- amorphous SiO₂ with a surface OH density of 4.1 nm⁻², C atom (in C4H10OSi; bonded to 3 H and O) of the adsorbed product of the step O-H* + O-Si(nPr)(OMe)2* → (O)2Si(nPr)(OMe)* + MeOH (earlier: Si(nPr)(OMe)3 binds at O-H and loses OMe as MeOH), coverage 0.69 × 10¹⁴ cm⁻²: r²SCAN ΔSCF on r²SCAN+rVV10 geometries (remark: its lab check passed, but had no case like this; one small patch, and a learned potential made the glass; the surface is metastable, as it has a lower form; the product may have lower forms) EB(C 1s) (adsorbate-free surface E_vac = 0, calibrated to one experimental line) 292.48 eV